compound	symmetry	functional	result
Ga2Ti2O7	P21/c, #14	r2SCAN shifted to the HSE06 gap	zero-frequency electronic refractive index 1.94; high-frequency dielectric constant ε_∞ 3.75; refractive index at 589 nm 1.98; optical birefringence (λ → ∞) 0.096; birefringence value (Δn) at λ = 589 nm 0.106; Abbe number 33
Sr5Mn2N6	C2/c, #15	r2SCAN shifted to the HSE06 gap	zero-frequency electronic refractive index 2.58; high-frequency dielectric constant ε_∞ 6.68; refractive index at 589 nm 2.93; optical birefringence (λ → ∞) 0.118; birefringence value (Δn) at λ = 589 nm 0.193; direct absorption onset at α = 1 μm⁻¹ 1.61 eV